Relaxed structures from a DFT study of interstitial O near the interface of SiO2 on Si0.75Ge0.25(001) strained to Si

They can include metastable forms and reference structures, such as a clean host or a free molecule. Learned potentials proposed many of the starting structures, and made any amorphous part.

A periodic cell (Ge20H6O70Si113, charge -2), relaxed in r2SCAN:
209
Lattice="10.8886 0 0 0 10.8886 0 0.5327 0.1803 30.2467" pbc="T T T"
O 2.826 8.235 0.171
O 8.331 2.732 0.256
Si 1.297 1.302 0.623
Si 4.496 4.134 0.573
Si 1.647 7.157 0.596
Si 3.957 9.352 0.616
Si 9.186 9.146 0.738
Si 7.279 1.569 0.766
Si 9.445 3.816 0.806
Si 7.487 7.423 0.761
Si 2.857 5.439 1.772
Si 2.826 0.075 1.941
Si 5.604 8.238 1.933
Si 5.7 2.78 2.047
Si 8.33 5.553 1.961
Si 0.118 8.249 1.997
Si 0.074 2.634 2.12
Si 8.332 10.877 2.106
Si 4.215 6.799 3.228
Si 4.22 1.425 3.307
Si 1.533 4.098 3.261
Si 1.491 9.6 3.348
Si 7.009 4.175 3.387
Si 9.71 6.832 3.371
Si 6.874 9.581 3.401
Si 9.653 1.322 3.502
Si 2.887 8.197 4.637
Si 2.884 2.79 4.686
Ge 0.164 5.426 4.727
Ge 5.537 5.472 4.726
Si 8.306 8.21 4.707
Ge 5.515 0.045 4.774
Si 8.332 2.787 4.764
Ge 0.14 10.86 4.842
Ge 1.533 1.433 6.148
Si 4.194 4.104 6.141
Ge 1.544 6.857 6.109
Ge 6.946 6.862 6.136
Si 4.165 9.522 6.131
Ge 6.941 1.437 6.156
Si 9.68 4.088 6.165
Si 9.618 9.507 6.181
Si 5.551 2.78 7.533
Si 2.869 5.469 7.529
Si 8.309 5.452 7.509
Si 5.546 8.214 7.524
Si 11.008 8.174 7.517
Si 2.851 10.896 7.523
Si 8.292 10.909 7.536
Si 11.018 2.752 7.555
Si 4.189 1.404 8.864
Si 9.635 1.393 8.91
Si 1.512 4.097 8.891
Si 6.949 4.104 8.888
Si 9.65 6.816 8.874
Si 4.201 6.851 8.903
Si 1.477 9.535 8.877
Si 6.916 9.558 8.89
Si 8.29 8.182 10.218
Si 2.877 2.758 10.265
Si 8.289 2.762 10.288
Ge 10.995 5.426 10.271
Ge 5.567 5.455 10.283
Si 2.841 8.217 10.271
Ge 5.52 10.929 10.268
Ge 10.988 10.876 10.288
Si 9.587 9.494 11.646
Ge 1.522 1.39 11.675
Ge 6.881 1.432 11.709
Si 4.209 4.086 11.691
Si 9.641 4.082 11.7
Ge 1.5 6.815 11.679
Ge 6.964 6.85 11.694
Si 4.153 9.587 11.678
Si 11.018 2.731 13.045
Si 10.92 8.127 13.018
Si 5.537 8.252 12.995
Si 8.215 10.839 12.996
Si 2.894 5.445 13.069
Si 8.316 5.444 13.096
Si 2.841 10.919 13.134
Si 5.515 2.795 13.166
Si 9.594 1.306 14.268
Si 1.4 9.457 14.33
Si 1.529 4.067 14.406
Si 4.243 6.905 14.372
Si 6.86 9.537 14.43
Si 6.954 4.147 14.505
Si 9.622 6.816 14.5
Si 4.155 1.432 14.569
Si 10.868 10.761 15.617
Si 8.35 2.667 15.713
Si 2.782 8.176 15.71
Ge 11.066 5.422 15.811
Ge 5.737 5.748 15.835
Si 8.227 8.21 15.814
Ge 5.555 10.925 15.903
Si 2.969 2.971 15.961
O 1.017 0.875 16.389
Si 10.053 3.637 16.988
Si 4.169 4.604 17.065
Si 1.779 6.588 17.129
Si 3.943 9.622 17.106
Si 9.379 9.743 17.102
Si 7.269 1.167 17.159
Si 0.755 2.014 17.522
O 2.267 2.636 17.459
Ge 6.9 7.164 17.512
O 2.999 5.618 17.631
O 8.338 10.905 17.636
H 3.008 10.56 17.783
O 5.003 3.967 18.295
H 9.618 4.049 18.33
O 1.054 7.215 18.435
O 9.957 8.957 18.411
O 6.766 2.003 18.456
Si 5.311 8.559 18.63
O 11.091 1.281 18.84
Si 6.283 3.41 19.108
O 7.526 4.462 19.089
O 9.541 6.428 19.202
Si 10.593 7.677 19.199
Si 7.97 6.005 19.402
O 5.959 9.829 19.446
O 4.691 7.535 19.745
Si 10.857 1.281 20.466
O 5.788 3.176 20.594
O 11.006 8.152 20.672
O 4.656 0.831 20.858
O 9.273 1.184 20.86
Si 5.608 10.43 20.934
O 0.614 2.627 20.989
O 7.667 6.258 20.971
O 0.654 10.777 20.962
O 3.186 2.971 21.146
Si 4.629 2.365 21.411
Si 4.467 7.705 21.365
O 7 10.841 21.6
O 1.56 4.94 21.651
O 2.96 7.258 21.693
O 4.79 9.259 21.709
Si 10.911 9.453 21.65
O 9.33 9.693 21.909
Si 8.542 0.225 21.974
Si 1.768 3.303 21.964
O 5.493 6.793 22.192
Si 6.935 6.126 22.437
Si 2.276 6.047 22.562
O 5.152 2.46 22.927
O 6.789 4.598 22.929
O 0.814 9.178 23.015
O 8.627 0.834 23.439
O 1.747 2.869 23.442
O 3.484 5.333 23.354
O 7.729 6.986 23.546
O 1.283 6.7 23.652
Si 6.059 3.444 23.839
Si 0.669 8.083 24.198
O 10.004 7.856 24.494
H 0.644 2.314 24.564
O 7.114 2.55 24.627
Si 7.907 1.154 24.866
O 5.123 4.154 24.942
Si 3.835 5.117 24.902
Si 8.576 7.27 24.904
O 10.764 1.883 25.022
O 6.861 10.784 25.106
O 4.267 6.557 25.505
O 1.416 8.588 25.519
O 2.59 4.558 25.73
O 8.736 5.878 25.702
O 7.886 8.4 25.837
O 5.361 8.842 26.085
O 8.781 1.251 26.176
Si 6.806 9.565 26.153
H 2.946 10.449 26.282
Si 10.229 2.149 26.539
Si 4.596 7.563 26.706
Si 2.199 9.28 26.753
O 9.298 3.55 26.921
O 0.772 3.014 27.034
Si 2.139 3.752 27.047
Si 9.118 5.115 27.087
O 3.358 2.751 27.444
O 3.23 8.152 27.357
O 5.65 4.112 27.668
O 10.45 5.888 27.694
O 6.98 10.125 27.681
O 10.504 1.039 27.834
O 5.532 6.784 27.797
O 1.164 9.725 27.913
O 5.487 1.434 27.958
O 7.868 5.451 28.11
Si 4.764 2.858 28.178
O 2.059 4.907 28.226
Si 6.277 5.447 28.339
Si 6.231 0.216 28.706
Si 11.065 10.741 28.701
Si 0.703 5.562 28.791
O 9.929 9.788 29.426
O 5.132 10.222 29.536
O 1.23 6.884 29.596
H 7.743 7.389 29.572
O 7.262 0.888 29.756
O 4.534 3.153 29.777
H 2.435 2.436 29.934
O 10.888 4.558 29.852
O 0.969 0.382 30.042
O 5.961 5.359 29.956

A periodic cell (Ge20H6O70Si113, charge -1, net moment 1 μB), relaxed in r2SCAN:
209
Lattice="10.8886 0 0 0 10.8886 0 0.5327 0.1803 30.2467" pbc="T T T"
O 2.835 8.149 0.182
O 8.354 2.664 0.261
Si 4.433 4.038 0.641
Si 1.685 7.04 0.599
Si 3.954 9.272 0.65
Si 1.291 1.237 0.722
Si 9.16 9.056 0.747
Si 7.277 1.516 0.763
Si 9.479 3.731 0.833
Si 7.467 7.334 0.757
Si 2.849 5.365 1.849
Si 8.344 5.482 1.956
Si 0.115 8.153 1.961
Si 5.603 8.162 1.954
Si 2.841 10.889 1.979
Si 5.706 2.709 2.066
Si 8.318 10.806 2.1
Si 0.072 2.574 2.196
Si 4.228 1.363 3.336
Si 1.523 4.043 3.325
Si 4.222 6.738 3.265
Si 1.479 9.515 3.342
Si 7.018 4.115 3.391
Si 9.711 6.77 3.373
Si 6.869 9.52 3.412
Si 9.63 1.243 3.526
Si 2.893 2.732 4.716
Ge 5.555 5.415 4.743
Si 2.885 8.142 4.653
Si 8.313 8.159 4.711
Si 8.328 2.729 4.78
Ge 0.156 5.385 4.761
Ge 0.141 10.788 4.844
Ge 5.524 10.879 4.796
Ge 1.544 6.816 6.132
Ge 6.955 6.819 6.146
Si 4.162 9.476 6.142
Ge 1.529 1.374 6.152
Ge 6.94 1.392 6.176
Si 9.673 4.039 6.18
Si 4.203 4.059 6.158
Si 9.618 9.456 6.193
Si 2.88 5.432 7.54
Si 8.315 5.415 7.522
Si 11.013 8.139 7.534
Si 5.552 8.177 7.529
Si 2.855 10.857 7.533
Si 8.302 10.872 7.546
Si 0.137 2.709 7.559
Si 5.559 2.743 7.551
Si 4.191 1.373 8.871
Si 9.642 1.361 8.918
Si 1.519 4.062 8.894
Si 6.954 4.077 8.9
Si 4.208 6.822 8.912
Si 9.656 6.783 8.883
Si 1.482 9.507 8.889
Si 6.919 9.528 8.894
Si 8.299 8.16 10.22
Si 2.888 2.736 10.27
Si 8.304 2.744 10.292
Ge 5.579 5.437 10.293
Ge 11.009 5.401 10.272
Si 2.853 8.197 10.277
Ge 5.531 10.909 10.27
Ge 11.001 10.856 10.298
Si 9.592 9.477 11.646
Ge 1.533 1.377 11.68
Ge 6.89 1.424 11.705
Si 4.217 4.073 11.694
Si 9.653 4.07 11.704
Ge 1.508 6.798 11.678
Ge 6.974 6.84 11.7
Si 4.163 9.574 11.68
Si 11.039 2.73 13.044
Si 10.93 8.114 13.013
Si 5.553 8.252 12.997
Si 8.226 10.837 12.987
Si 2.909 5.44 13.068
Si 8.334 5.442 13.098
Si 2.859 10.915 13.135
Si 5.534 2.795 13.165
Si 9.607 1.309 14.25
Si 1.41 9.451 14.316
Si 1.544 4.073 14.408
Si 4.258 6.905 14.366
Si 6.872 9.553 14.427
Si 6.969 4.157 14.507
Si 9.635 6.817 14.507
Si 4.177 1.438 14.563
Si 10.89 10.774 15.592
Si 8.375 2.675 15.697
Si 2.794 8.177 15.697
Ge 11.083 5.428 15.82
Ge 5.763 5.777 15.835
Si 8.25 8.242 15.804
Si 3.006 2.99 15.947
Ge 5.573 10.943 15.91
O 1.053 0.897 16.338
Si 10.073 3.636 16.99
Si 4.199 4.627 17.061
Si 1.803 6.598 17.128
Si 3.931 9.647 17.082
Si 9.408 9.778 17.088
Si 7.299 1.195 17.154
O 2.305 2.646 17.447
Si 0.796 2.023 17.481
Ge 6.902 7.237 17.5
O 3.021 5.628 17.639
O 8.368 10.934 17.637
H 2.987 10.586 17.747
O 5.035 3.992 18.294
H 9.645 4.027 18.343
O 6.842 2.071 18.444
O 1.089 7.236 18.44
O 10.005 9.006 18.4
Si 5.309 8.633 18.617
O 11.175 1.263 18.81
O 7.574 4.568 19.042
Si 6.358 3.488 19.075
O 9.565 6.486 19.202
Si 10.626 7.721 19.183
Si 7.977 6.115 19.382
O 5.937 9.947 19.386
O 4.723 7.641 19.786
Si 10.941 1.31 20.419
O 5.929 3.295 20.58
O 11.044 8.204 20.66
O 4.714 1.038 20.809
O 9.359 1.282 20.817
O 0.779 2.661 20.891
O 7.628 6.445 20.927
Si 5.597 10.593 20.852
O 0.706 10.83 21.008
O 3.363 3.156 21.295
Si 4.496 7.917 21.387
Si 4.833 2.52 21.474
O 7.022 10.937 21.507
O 4.66 9.513 21.623
Si 10.911 9.495 21.634
O 1.613 5.037 21.718
Si 1.86 3.419 21.828
O 3.035 7.346 21.766
O 9.33 9.774 21.842
Si 8.559 0.317 21.879
O 5.611 7.251 22.31
Si 6.908 6.291 22.407
Si 2.386 6.134 22.626
O 6.405 4.827 22.7
O 5.402 2.518 22.967
O 0.743 9.19 23.035
O 8.638 0.935 23.347
O 1.597 2.818 23.299
O 3.561 5.324 23.383
O 7.829 6.915 23.599
O 8.062 3.707 23.722
O 1.393 6.751 23.738
Si 6.429 3.506 23.861
H 2.057 3.197 24.057
Si 0.682 8.111 24.233
O 10.056 7.787 24.615
Si 7.995 1.104 24.823
Si 4.032 5.043 24.9
O 6.868 2.221 24.973
O 5.439 4.305 24.954
Si 8.638 7.132 24.974
O 7.312 10.544 25.178
O 2.814 4.117 25.514
O 1.425 8.724 25.515
O 4.059 6.468 25.668
O 9.29 1.374 25.792
O 8.856 5.727 25.756
O 7.926 8.143 26.039
O 5.435 8.741 26.03
Si 6.915 9.396 26.22
H 2.951 10.598 26.255
O 0.777 2.627 26.363
Si 4.542 7.575 26.727
Si 2.208 9.428 26.732
Si 2.059 3.51 26.803
Si 10.169 2.179 26.86
Si 9.011 5.127 27.236
O 9.411 3.555 27.281
O 3.242 8.323 27.352
O 3.119 2.574 27.593
O 5.303 4.101 27.694
O 6.947 10.092 27.703
O 1.635 4.736 27.771
O 5.399 6.784 27.869
O 1.141 9.916 27.856
O 5.374 1.385 27.999
O 7.625 5.316 28.047
O 10.189 5.983 27.995
O 10.397 1.155 28.117
Si 4.576 2.764 28.256
Si 6.053 5.385 28.355
Si 6.173 0.177 28.729
Si 0.617 5.47 28.781
Si 11.039 10.737 28.825
O 9.918 9.714 29.421
O 1.43 6.667 29.513
H 7.707 7.285 29.572
O 5.117 10.16 29.568
O 7.239 0.891 29.715
O 4.421 3.057 29.856
O 10.993 4.393 29.874
H 2.339 2.346 29.961
O 5.837 5.276 29.975
O 0.93 0.301 30.171

A periodic cell (Ge20H6O70Si113), relaxed in r2SCAN:
209
Lattice="10.8886 0 0 0 10.8886 0 0.5327 0.1803 30.2467" pbc="T T T"
O 2.823 8.228 0.153
O 8.342 2.722 0.358
Si 4.424 4.12 0.526
Si 1.651 7.112 0.456
Si 1.243 1.25 0.615
Si 3.942 9.352 0.587
Si 7.267 1.56 0.738
Si 7.441 7.351 0.693
Si 9.128 9.09 0.659
Si 9.455 3.837 0.806
Si 2.824 5.431 1.776
Si 2.805 0.06 1.939
Si 0.083 8.191 1.908
Si 5.589 8.207 1.903
Si 5.66 2.77 2.019
Si 8.284 5.532 1.979
Si 0.079 2.626 2.124
Si 8.314 10.83 2.08
Si 4.191 6.79 3.197
Si 4.201 1.411 3.288
Si 1.518 4.09 3.26
Si 9.692 6.817 3.341
Si 1.456 9.55 3.278
Si 6.966 4.149 3.365
Si 6.86 9.547 3.375
Si 9.629 1.304 3.454
Si 2.863 8.183 4.631
Si 2.872 2.777 4.692
Ge 0.147 5.42 4.724
Ge 5.514 5.47 4.724
Si 8.3 8.195 4.705
Ge 5.507 0.031 4.758
Si 8.306 2.764 4.758
Ge 0.122 10.826 4.808
Ge 1.511 1.405 6.117
Ge 6.927 1.415 6.147
Si 4.183 4.097 6.133
Si 9.663 4.075 6.143
Ge 1.528 6.843 6.102
Ge 6.936 6.848 6.123
Si 4.153 9.515 6.109
Si 9.608 9.498 6.169
Si 11.009 2.739 7.544
Si 5.548 2.775 7.536
Si 8.303 5.442 7.51
Si 2.862 5.464 7.536
Si 5.537 8.21 7.519
Si 11.006 8.17 7.522
Si 2.844 10.889 7.519
Si 8.287 10.903 7.542
Si 4.181 1.403 8.855
Si 9.632 1.39 8.907
Si 1.506 4.085 8.881
Si 6.948 4.1 8.888
Si 4.198 6.849 8.9
Si 9.646 6.812 8.867
Si 1.478 9.532 8.876
Si 6.91 9.551 8.884
Si 8.291 8.181 10.223
Si 2.878 2.759 10.272
Si 8.294 2.766 10.299
Ge 10.999 5.426 10.272
Ge 5.571 5.46 10.291
Si 2.845 8.219 10.282
Ge 5.52 10.933 10.27
Ge 10.994 10.881 10.295
Si 9.593 9.495 11.646
Ge 1.529 1.394 11.681
Ge 6.881 1.44 11.707
Si 4.213 4.092 11.694
Si 9.649 4.089 11.706
Ge 1.507 6.813 11.679
Ge 6.971 6.854 11.7
Si 4.16 9.591 11.684
Si 10.933 8.13 13.023
Si 5.551 8.263 13.01
Si 8.22 10.848 12.992
Si 11.036 2.745 13.058
Si 2.907 5.455 13.082
Si 8.33 5.457 13.109
Si 2.854 10.93 13.146
Si 5.528 2.811 13.176
Si 9.6 1.316 14.256
Si 1.418 9.459 14.332
Si 1.548 4.082 14.425
Si 4.261 6.913 14.385
Si 6.877 9.556 14.439
Si 6.967 4.167 14.519
Si 9.64 6.828 14.514
Si 4.173 1.449 14.575
Si 10.888 10.781 15.604
Si 8.375 2.683 15.711
Si 2.808 8.192 15.724
Ge 11.086 5.441 15.837
Si 8.261 8.246 15.822
Ge 5.762 5.779 15.864
Ge 5.577 10.95 15.916
Si 3.007 2.994 15.978
O 1.05 0.929 16.314
Si 10.071 3.647 17.002
Si 4.2 4.63 17.103
Si 1.808 6.612 17.149
Si 3.96 9.653 17.117
Si 9.413 9.784 17.115
Si 7.296 1.199 17.167
Si 0.787 2.022 17.491
O 2.298 2.645 17.47
Ge 6.931 7.224 17.526
O 8.361 10.935 17.648
O 3.018 5.634 17.659
H 3.012 10.593 17.776
O 5.025 4.011 18.352
H 9.625 4.032 18.35
O 9.994 9.002 18.425
O 6.811 2.061 18.454
O 1.1 7.262 18.454
Si 5.347 8.632 18.656
O 11.145 1.217 18.785
Si 6.331 3.458 19.128
O 7.556 4.53 19.127
O 9.591 6.464 19.19
Si 10.632 7.72 19.207
Si 8.013 6.075 19.41
O 5.957 9.922 19.476
O 4.759 7.592 19.775
Si 10.919 1.274 20.401
O 5.87 3.183 20.622
O 11.036 8.192 20.687
O 9.347 1.238 20.824
O 0.712 2.656 20.838
O 4.682 0.872 21.011
O 7.731 6.394 20.97
Si 5.66 10.481 20.991
O 0.715 10.814 20.996
O 3.275 3.046 21.197
Si 4.556 7.736 21.395
Si 4.725 2.425 21.481
O 1.588 5.016 21.635
O 7.062 10.934 21.617
O 3.038 7.303 21.716
Si 10.951 9.484 21.675
Si 1.799 3.399 21.78
O 4.905 9.277 21.775
O 9.376 9.765 21.928
Si 8.61 0.305 21.958
O 5.531 6.766 22.215
Si 7.03 6.211 22.447
Si 2.342 6.109 22.568
O 6.97 4.652 22.878
O 5.2 2.622 23.003
O 0.83 9.193 23.048
O 1.547 2.81 23.251
O 3.48 5.269 23.348
O 8.739 0.979 23.402
O 7.747 7.096 23.574
O 1.379 6.731 23.685
Si 6.201 3.594 23.85
H 1.826 3.259 24.057
Si 0.699 8.088 24.233
O 10.067 7.749 24.509
O 7.197 2.662 24.669
Si 8.031 1.293 24.835
O 5.318 4.42 24.919
Si 3.882 5.138 24.906
Si 8.583 7.341 24.968
O 6.957 10.977 25.148
O 2.706 4.234 25.562
O 4.007 6.597 25.575
O 1.429 8.631 25.55
O 8.04 8.663 25.743
O 9.543 3.879 25.904
O 8.501 6.087 25.912
O 5.461 8.819 25.909
O 9.125 1.392 25.992
Si 6.845 9.664 26.086
H 2.863 10.616 26.177
O 0.775 2.611 26.413
Si 4.594 7.658 26.646
Si 2.202 9.429 26.726
Si 2.012 3.502 26.841
Si 10.049 2.469 26.882
Si 9.069 4.963 27.066
O 3.332 8.409 27.34
O 3.154 2.547 27.499
O 5.241 4.181 27.612
O 6.907 10.181 27.64
O 5.503 6.829 27.717
O 10.257 5.975 27.77
O 1.699 4.65 27.944
O 1.171 9.873 27.892
O 10.429 1.17 28.049
O 5.441 1.497 27.963
O 7.664 5.167 28.008
O 9.538 3.517 28.07
Si 4.568 2.834 28.184
Si 6.121 5.41 28.232
Si 6.184 0.263 28.682
Si 0.59 5.541 28.698
Si 11.013 10.778 28.738
O 1.439 6.807 29.349
O 9.887 9.729 29.359
H 7.704 7.245 29.515
O 5.108 10.267 29.537
O 7.254 0.919 29.71
H 2.303 2.324 29.831
O 4.388 3.12 29.795
O 5.811 5.356 29.873
O 10.987 4.752 30.04
O 0.878 0.27 30.169

A periodic cell (Ge20H6O70Si113), relaxed in r2SCAN:
209
Lattice="10.8886 0 0 0 10.8886 0 0.5327 0.1803 30.2467" pbc="T T T"
O 2.825 8.146 0.165
O 8.341 2.663 0.253
Si 4.454 4.043 0.604
Si 1.67 7.041 0.587
Si 3.951 9.259 0.648
Si 1.31 1.225 0.714
Si 7.275 1.51 0.771
Si 9.463 3.73 0.832
Si 7.467 7.326 0.759
Si 9.157 9.05 0.76
Si 2.855 5.362 1.817
Si 8.343 5.479 1.966
Si 0.115 8.151 1.966
Si 5.602 8.156 1.952
Si 2.853 10.885 1.98
Si 5.703 2.715 2.056
Si 8.318 10.804 2.106
Si 0.074 2.567 2.172
Si 4.233 1.366 3.334
Si 1.53 4.037 3.303
Si 4.218 6.731 3.256
Si 1.483 9.515 3.341
Si 7.014 4.114 3.392
Si 9.714 6.768 3.378
Si 6.868 9.516 3.413
Si 9.636 1.246 3.52
Si 2.887 8.139 4.649
Si 2.894 2.733 4.709
Ge 5.552 5.415 4.742
Si 8.315 8.158 4.713
Si 8.331 2.729 4.777
Ge 0.167 5.38 4.752
Ge 0.145 10.791 4.842
Ge 5.529 10.881 4.795
Ge 1.532 1.376 6.15
Ge 1.548 6.814 6.129
Ge 6.955 6.819 6.145
Si 4.165 9.477 6.138
Ge 6.946 1.392 6.176
Si 9.679 4.04 6.174
Si 4.203 4.059 6.157
Si 9.622 9.458 6.192
Si 5.564 2.745 7.55
Si 2.884 5.435 7.541
Si 8.32 5.417 7.517
Si 11.019 8.141 7.531
Si 5.556 8.18 7.528
Si 2.859 10.859 7.53
Si 8.308 10.875 7.547
Si 0.14 2.713 7.557
Si 4.194 1.375 8.869
Si 9.647 1.366 8.919
Si 1.522 4.065 8.893
Si 6.96 4.081 8.9
Si 4.213 6.826 8.913
Si 9.66 6.786 8.88
Si 1.487 9.51 8.888
Si 6.923 9.531 8.893
Si 8.305 8.165 10.218
Si 2.893 2.74 10.269
Si 8.31 2.751 10.294
Ge 5.585 5.442 10.294
Ge 11.014 5.406 10.272
Si 2.86 8.203 10.279
Ge 5.535 10.913 10.27
Ge 11.007 10.862 10.298
Si 9.598 9.484 11.645
Ge 1.539 1.384 11.682
Ge 6.892 1.431 11.703
Si 4.221 4.078 11.694
Si 9.661 4.077 11.708
Ge 1.514 6.804 11.678
Ge 6.981 6.847 11.7
Si 4.169 9.581 11.685
Si 10.939 8.124 13.012
Si 5.564 8.261 13.001
Si 8.228 10.844 12.983
Si 11.048 2.739 13.051
Si 2.915 5.447 13.07
Si 8.342 5.454 13.1
Si 2.865 10.925 13.14
Si 5.538 2.802 13.167
Si 9.608 1.313 14.246
Si 1.416 9.46 14.319
Si 1.554 4.083 14.419
Si 4.268 6.913 14.366
Si 6.879 9.568 14.434
Si 6.976 4.165 14.503
Si 9.645 6.831 14.507
Si 4.182 1.449 14.573
Si 10.896 10.788 15.59
Si 8.379 2.683 15.693
Si 2.806 8.187 15.695
Ge 11.091 5.446 15.825
Ge 5.769 5.779 15.839
Si 8.272 8.267 15.806
Ge 5.582 10.959 15.923
Si 3.018 3.002 15.964
O 1.06 0.933 16.308
Si 10.066 3.658 16.986
Si 4.209 4.643 17.082
Si 1.817 6.614 17.126
Si 3.938 9.655 17.09
Si 9.417 9.806 17.103
Si 7.306 1.22 17.168
Si 0.794 2.046 17.459
O 2.306 2.659 17.465
Ge 6.915 7.256 17.49
O 3.031 5.646 17.656
O 8.37 10.955 17.665
H 2.995 10.584 17.771
O 5.037 4.039 18.346
H 9.608 4.031 18.336
O 1.116 7.27 18.441
O 10.008 9.031 18.424
O 6.851 2.106 18.465
Si 5.319 8.643 18.626
O 11.163 1.25 18.773
Si 6.348 3.503 19.114
O 7.553 4.596 19.185
O 9.597 6.491 19.191
Si 10.647 7.737 19.174
Si 8.002 6.158 19.365
O 5.898 9.965 19.44
O 4.76 7.631 19.803
Si 10.92 1.316 20.369
O 5.87 3.232 20.614
O 11.063 8.203 20.668
O 9.34 1.299 20.789
O 0.725 2.685 20.841
O 7.699 6.588 20.918
Si 5.602 10.552 20.928
O 4.637 0.951 20.995
O 0.686 10.851 20.992
O 3.292 3.136 21.307
Si 4.528 7.836 21.401
Si 4.745 2.488 21.485
O 7.013 11.006 21.542
O 1.561 5.079 21.598
Si 10.902 9.509 21.61
O 3.016 7.385 21.746
Si 8.57 0.32 21.843
Si 1.777 3.462 21.781
O 4.828 9.389 21.755
O 9.308 9.768 21.786
O 5.54 6.961 22.3
Si 7.034 6.362 22.383
Si 2.28 6.182 22.54
O 6.931 4.788 22.721
O 5.301 2.659 23.007
O 0.691 9.256 23.045
O 8.7 0.929 23.328
O 1.454 2.934 23.269
O 3.413 5.349 23.345
O 1.257 6.779 23.632
O 7.831 7.065 23.609
Si 6.226 3.765 23.744
H 1.919 3.294 24.032
Si 0.66 8.159 24.225
O 7.528 3.142 24.544
O 10.046 7.878 24.701
O 5.336 4.539 24.848
Si 8.206 0.875 24.851
Si 3.859 5.174 24.876
Si 8.659 7.141 25.005
O 6.971 1.926 25.184
O 7.493 10.348 25.166
O 2.76 4.161 25.517
O 1.504 8.702 25.471
O 8.886 5.657 25.629
O 3.897 6.59 25.626
O 9.485 1.234 25.765
O 5.457 8.729 26.016
O 7.915 8.006 26.165
H 2.916 10.65 26.234
Si 6.954 9.303 26.277
O 0.808 2.626 26.395
Si 4.507 7.61 26.721
Si 2.201 9.464 26.715
Si 2.083 3.509 26.837
Si 10.219 2.14 26.881
Si 9.025 5.078 27.14
O 9.365 3.489 27.178
O 3.261 8.409 27.379
O 3.174 2.551 27.533
O 5.361 4.051 27.616
O 6.972 10.081 27.702
O 1.697 4.713 27.836
O 5.362 6.729 27.786
O 1.081 9.921 27.79
O 7.64 5.329 27.934
O 10.231 5.918 27.862
O 5.398 1.349 27.975
O 10.4 1.173 28.173
Si 4.618 2.739 28.226
Si 6.072 5.357 28.288
Si 6.185 11.045 28.742
Si 0.613 5.467 28.768
Si 11.041 10.723 28.838
O 9.918 9.71 29.429
O 1.386 6.689 29.497
H 7.72 7.27 29.568
O 5.126 10.13 29.555
O 7.245 0.879 29.716
O 4.445 3.06 29.81
O 10.932 4.409 29.84
H 2.352 2.332 29.945
O 5.867 5.254 29.903
O 0.991 0.258 30.15
